Pb4Cd2Se5Te (P-3m1, no. 164) by LAK => calculated direct band gap 1.125 eV
Sc2Se3 (R-3m, no. 166) by sX-LDA => calculated direct band gap 2.579 eV, hole effective mass (harmonic mean over directions) 0.698 m0; vs measured: Sc2Se3 (Fddd): band gap 2.13 eV